compound	symmetry	theory	result
AuPbBi	#216	r²SCAN	ΔE vs. competing phases 28 meV per atom; DOS(EF) 0.34 per eV per atom
K2NiP2	#63	r2SCAN+rVV10	ΔE vs. competing phases -32 meV per atom
GeOS	Cmc21	r2SCAN+rVV10	ΔE vs. competing phases 67 meV per atom
WOI3	Immm	r2SCAN+rVV10	ΔE vs. competing phases 9 meV per atom
Si7AsH7	P1	r2SCAN+rVV10	ΔE vs. competing phases 41 meV per atom
Zr4RhAs	#97	r2SCAN+rVV10	ΔE vs. competing phases 47 meV per atom; DOS(EF) 0.72 per eV per atom
WMo2Te6	#187	r2SCAN+D4	ΔE vs. competing phases 35 meV per atom
MgZrNi2Bi2	I-42d	r2SCAN+rVV10	ΔE vs. competing phases -49 meV per atom
TlBaScBr6	#4	r2SCAN+rVV10	ΔE vs. competing phases -4 meV per atom
NaSn2F5	P-1	r2SCAN+rVV10	ΔE vs. competing phases 25 meV per atom
AgNbO3	#26	r²SCAN	ΔE vs. competing phases 16 meV per atom
K2TeSe2	#36	r²SCAN	ΔE vs. competing phases -37 meV per atom